Calculated properties

amorphous In-Ga-Zn-O (In:Ga:Zn = 3:1:2), In atom (bonded to 5 O; 2.94 Å from the defect) at an O vacancy holding one H (charge +1; as H on metal; the missing O was bonded to 2 In and 2 Zn; nearest metals Zn at 1.9 Å, In at 2.1 Å, In at 2.9 Å, Zn at 3.1 Å and Ga at 3.1 Å)
functional: LAK on r2SCAN geometries
remark: such values missed their lab check, which had only other elements; a learned potential made the glass
C_Q(¹¹⁵In): 249 MHz